Computed values

Calculations on the band of the umbrella of CH3 bonded to C (3 modes per cell) at the reacting site after the step O-HfCl3* + tBuOH → O-HfCl2(OtBu)* + HCl (earlier: HfCl4 binds at O-H and loses Cl as HCl) on SiO₂(101) (α-cristobalite, 4.9 single silanols/nm²) (cell covering 1.6 square nanometres) with DFT-PBEsol (remark: such values missed their lab check in r2SCAN+rVV10; the product may have lower forms) yield an intensity-weighted mean harmonic frequency of 1331 cm-1.